First-principles data

Formula  Space group  System  Method  Remark  Result
wurtz-stannite Cu2CdSiSe4  -  Bi incorporated on the Cd sublattice (Bi_Cd), 1 in every 4 substituted  HSE06  -  calculated largest Eg near the Fermi energy 0.907 eV; calculated energy gap between occupied and unoccupied states 0.907 eV; net μ_spin per cell 1 μ_B; largest atomic spin magnetic moment 0.348 μ_B
V5Pd  C2/m  (100) facet, 13.3 Å thick  r²SCAN+D3(BJ)  -  work function Φ 3.98 eV
Ca2GeS4  Ama2  -  r²SCAN  -  lattice constant a 9.552 Å; unit-cell edge length b 9.921 Å; unit cell dimension c 6.874 Å
TiMo3  P2_1/m  (010) facet, 6.6 Å thick  LDA  -  DOS near EF (about ±0.2 eV) 1.085 states/eV per atom
B5PAs3Sb  R3m  -  PBEsol  without LO-TO splitting  highest-frequency Γ mode without LO–TO splitting 761 1/cm
MnPdNiGa  I-4m2  -  r²SCAN  -  average volume per atom 13.3 Å^3/atom
MgZn4S4Te  R3m  -  HSE06  -  calculated largest Eg near the Fermi energy 1.325 eV; calculated energy gap between occupied and unoccupied states 1.325 eV
MgCdZn2Te4  R3m  (11-20) facet, 6.6 Å thick  r²SCAN  -  surface formation energy 0.32 J m-2